amorphous Al₂O₃ surface with F at an areal density of 7.2 atoms/nm², surface Al atom (bonded to 2 F and 3 O; 1.5 Å below the surface's top heavy atom) / PBEsol ΔSCF on r2SCAN+rVV10 geometries (remark: its lab check passed, but had no case like this; one small patch, and a learned potential made the glass; the surface is metastable, as it has a lower form) / core-level Al 2p3/2 binding-energy shift (relative to the substrate's own line) -0.11 eV